Task: estimate the the Bethe-Salpeter equation for an X-ray absorption spectrum (on r2SCAN's bands) result for α-trimagnesium dinitride (remark: at one of N's 2 sites).
Answer: cross-section at the first peak of the N K edge by the Bethe-Salpeter equation 2.59 Mb

Q: What does the Bethe-Salpeter equation for an X-ray absorption spectrum (on r2SCAN's bands) give for MgIn2N2 (space group R-3m, #166)?
A: The cross-section at the first peak of the N K edge by the Bethe-Salpeter equation is 2.10 Mb.

Q: What does the Bethe-Salpeter equation for an X-ray absorption spectrum (on r2SCAN's bands) give for nitrosyl fluoride (space group P212121, #19) (element: N)?
A: The cross-section at the first peak of the N K edge by the Bethe-Salpeter equation is 8.36 Mb.

Q: What does the Bethe-Salpeter equation for an X-ray absorption spectrum (on r2SCAN's bands) give for BaWN3 (space group P21/c, #14) (remark: at one of N's 3 sites)?
A: The cross-section at the first peak of the N K edge by the Bethe-Salpeter equation is 2.28 Mb.

Task: estimate the the Bethe-Salpeter equation for an X-ray absorption spectrum (on r2SCAN's bands) result for Mg2InPN4 (space group Pmn21, #31) (remark: at one of N's 3 sites).
Answer: cross-section at the first peak of the N K edge by the Bethe-Salpeter equation 1.22 Mb

Q: What does the Bethe-Salpeter equation for an X-ray absorption spectrum (on r2SCAN's bands) give for GaAlN2 (space group Pna21, #33)?
A: The cross-section at the first peak of the N K edge by the Bethe-Salpeter equation is 2.90 Mb.

Q: What does the Bethe-Salpeter equation for an X-ray absorption spectrum (on r2SCAN's bands) give for Ca4HfN4 (space group P-1, #2) (element: N, site: N4) (remark: at one of N's 4 sites)?
A: The cross-section at the first peak of the N K edge by the Bethe-Salpeter equation is 2.18 Mb.

Task: estimate the the Bethe-Salpeter equation for an X-ray absorption spectrum (on r2SCAN's bands) result for PON (space group Cc).
Answer: cross-section at the first peak of the N K edge by the Bethe-Salpeter equation 2.78 Mb

Q: What does the Bethe-Salpeter equation for an X-ray absorption spectrum (on r2SCAN's bands) give for ScAl7N8 (space group Cm, #8) (remark: at one of N's 6 sites)?
A: The cross-section at the first peak of the N K edge by the Bethe-Salpeter equation is 1.80 Mb.

Task: estimate the the Bethe-Salpeter equation for an X-ray absorption spectrum (on r2SCAN's bands) result for Zr2ON2 (space group C2/m, #12) (remark: at one of N's 3 sites).
Answer: cross-section at the first peak of the N K edge by the Bethe-Salpeter equation 1.64 Mb

Q: What does the Bethe-Salpeter equation for an X-ray absorption spectrum (on r2SCAN's bands) give for mercury(I) nitrate (space group P21, #4) (remark: at one of N's 4 sites)?
A: The cross-section at the first peak of the N K edge by the Bethe-Salpeter equation is 7.26 Mb.

Q: What does the Bethe-Salpeter equation for an X-ray absorption spectrum (on r2SCAN's bands) give for Ti3O3N2 (space group Cmcm, #63)?
A: The cross-section at the first peak of the N K edge by the Bethe-Salpeter equation is 2.52 Mb.

Task: estimate the the Bethe-Salpeter equation for an X-ray absorption spectrum (on r2SCAN's bands) result for PrNHCl (space group Pnma, #62).
Answer: cross-section at the first peak of the N K edge by the Bethe-Salpeter equation 2.47 Mb

Q: What does the Bethe-Salpeter equation for an X-ray absorption spectrum (on r2SCAN's bands) give for LTON (space group I212121, #24)?
A: The cross-section at the first peak of the N K edge by the Bethe-Salpeter equation is 2.25 Mb.

Q: What does the Bethe-Salpeter equation for an X-ray absorption spectrum (on r2SCAN's bands) give for silver(I) nitrate (space group R3c, #161)?
A: The cross-section at the first peak of the N K edge by the Bethe-Salpeter equation is 6.91 Mb.

Q: What does the Bethe-Salpeter equation for an X-ray absorption spectrum (on r2SCAN's bands) give for ZnHfN2 (space group P3m1, #156) (remark: at one of N's 2 sites)?
A: The cross-section at the first peak of the N K edge by the Bethe-Salpeter equation is 1.54 Mb.